Calculated properties

| compound | space group | measured | functional | result |
|---|---|---|---|---|
| rhombohedral U₃PN₄ | R3̄m, No. 166 | - | r²SCAN | D_calc 11.09 g/cm3; E_coh 6.47 eV per atom; DOS at E_F 0.50 per eV per atom |
| triclinic AlFeCa₂O₅ | P1, No. 1 | AlFeCa2O5 (Ima2): density = 3.77 g/cm³ (printed as relative density) | r²SCAN | D_calc 3.79 g/cm3; E_coh 5.81 eV per atom |
| NaFe2O3 | C2/m | - | r²SCAN+U | D_calc 4.84 g/cm3; energy above the convex hull of competing phases 48 meV per atom; DOS at E_F 0.26 per eV per atom |
| tetragonal VAgF₄ | I4₁md, No. 109 | - | r²SCAN+rVV10 | D_calc 4.74 g/cm3; E_coh 4.46 eV per atom |
| orthorhombic BiSeCl | Pnma, No. 62 | - | r²SCAN+rVV10 | D_calc 6.74 g/cm3; energy above the convex hull of competing phases -34 meV per atom; E_coh 3.01 eV per atom |
| monoclinic Cr₂SbO₆ | C2/m, No. 12 | - | r²SCAN+U | D_calc 5.74 g/cm3; energy above the convex hull of competing phases 5 meV per atom |
| tetragonal Au₂CsAs | P4/nmm, No. 129 | - | r²SCAN+rVV10 | D_calc 8.40 g/cm3; E_coh 3.27 eV per atom |
| orthorhombic Cu₂AgO₄ | Pnnm, No. 58 | - | PBE | D_calc 5.48 g/cm3; energy above the convex hull of competing phases 61 meV per atom; E_coh 3.47 eV per atom; DOS at E_F 0.54 per eV per atom |
| Ni2ZrSb | P63/mmc | - | r²SCAN | D_calc 8.68 g/cm3; energy above the convex hull of competing phases 29 meV per atom; E_coh 4.97 eV per atom; DOS at E_F 0.71 per eV per atom |
| rhombohedral ZnNi₂TiSb₂ | R3m, No. 160 | - | r²SCAN | D_calc 7.66 g/cm3; energy above the convex hull of competing phases 10 meV per atom; E_coh 3.89 eV per atom; DOS at E_F 0.15 per eV per atom |
| tetragonal AuPd₃S₄ | P4₂/m, No. 84 | - | r²SCAN | D_calc 7.46 g/cm3; energy above the convex hull of competing phases 24 meV per atom; E_coh 3.80 eV per atom; DOS at E_F 0.33 per eV per atom |
| orthorhombic TaMgLiO₄ | Imma, No. 74 | - | r²SCAN | D_calc 5.80 g/cm3; energy above the convex hull of competing phases 75 meV per atom; E_coh 6.11 eV per atom |
| Re2Os5B4 | R3m | - | PBE | D_calc 17.79 g/cm3; energy above the convex hull of competing phases 52 meV per atom; E_coh 7.71 eV per atom; DOS at E_F 0.43 per eV per atom |
| tetragonal FeTa₂B₂ | P4/mbm, No. 127 | - | PBE | D_calc 12.88 g/cm3; energy above the convex hull of competing phases 18 meV per atom; E_coh 7.43 eV per atom; DOS at E_F 0.39 per eV per atom |
| spinel Co₂CdO₄ | - | - | r²SCAN+U | D_calc 6.71 g/cm3; energy above the convex hull of competing phases 0 meV per atom |
| LiCoFe4O8 | R3m | - | r²SCAN+U | D_calc 4.82 g/cm3; energy above the convex hull of competing phases 45 meV per atom |